Na2LiAg3C6 in R32 was studied in HSE06+BSE, where its lowest direct exciton binding energy equals 0.719 eV, its lowest optically allowed excitonic transition energy equals 3.038 eV, its power reflection coefficient at 589 nm equals 13.73 % and its index of refraction n for 589 nm light equals 2.177.
Within SOGGA, KBaBi in F$\bar{4}$3m is found to have a Voigt-Reuss-Hill Poisson ratio ν$_{VRH}$ of 0.303, an aggregate compressional wave velocity V$_{P}$ of 2.581 km/s, a transverse sound velocity v$_{t}$ of the polycrystalline aggregate of 1.371 km/s and a Debye temperature derived from elastic moduli of 126.7 K.
Nb3TiC2Sn2 in P3m1 was studied in PBEsol, where its compression modulus equals 163 GPa.
Within r2SCAN, HfTi$_{3}$CrC$_{5}$ in R3m (-2.25% equibiaxial strain in (0001), other strain components zero) is found to have a DOS near E$_{F}$ (about ±0.2 eV) of 0.257 states/eV per atom, an energy relative to the unstrained structure of 22.50 meV/atom and an average of the two in-plane principal stresses (tension taken as positive) of -16.21 GPa.
CIN in Pmmn was studied in rev-vdW-DF2, where its hole conductivity effective mass (directional harmonic mean) equals 1.101 mₑ.
Within MS-PBEl, NaAgI$_{6}$ in P$\bar{1}$ ((001) plane strained biaxially by -0.75%) is found to have a calculated smallest valence-to-conduction band gap at the same k-point of 0.640 eV.
ZnNiO2 in Pmmm was studied in PBEsol+U, where its net magnetic moment μ equals 0.00 μB/atom.
orthorhombic Cs2Zn3Cd5P2As4 in Fmm2 was studied in PBEsol (remark: doubtful: the gap is so narrow that the bands may be crossed or inverted), where its calculated smallest valence-to-conduction band gap at the same k-point equals 0.115 eV.
Within HSE06, ordered Mg$_{0.2}$Cd$_{0.4}$Hg$_{0.4}$S in R3m is found to have a calculated smallest valence-to-conduction band gap at the same k-point of 1.423 eV.
Within r2SCAN, PbMgSSe in R3m is found to have a calculated band gap of 0.48 eV.
La$_{3}$Sn$_{4}$Ge$_{2}$ in C2/m was studied in HSE06 (remark: without LO-TO splitting), where its highest-frequency Γ mode without LO–TO splitting equals 180 cm⁻¹.
wolframite-type InTaO$_{4}$ (+1% equibiaxial strain in (001), other strain components zero) was studied in PBEsol, where its average electron effective mass equals 1.00 mₑ.
Within AK13, C$_{9}$H$_{5}$N in P$\bar{1}$ (1.5 GPa) (remark: doubtful) is found to have an average electron effective mass of 5.22 mₑ.
CuAgGa$_{2}$S$_{3}$Te in Cm was studied in HSE06 (remark: doubtful: two programs disagree under PBEsol), where its volume equals 22.2 Å^3/atom.
Within HSE06+D3, HfZrSeO$_{5}$ in Pm (-1.5% strain along [010], no Poisson relaxation) (remark: doubtful) is found to have an average electron effective mass of 0.69 mₑ.
Within PET-MAD-S 1.6 (machine-learned potential), Hf$_{3}$MoN$_{3}$ in R3m (remark: without LO-TO splitting) is found to have a highest-frequency Γ mode without LO–TO splitting of 539 cm⁻¹.